{"formula": "BaRhSbO6", "sg": "P312", "xc": "DFT (PBEsol)", "bulk elastic modulus [GPa]": 93}
{"formula": "triclinic Na₂TlBiIBr₅", "sg": "P1", "xc": "DFT (PBEsol)", "bulk elastic modulus [GPa]": 16}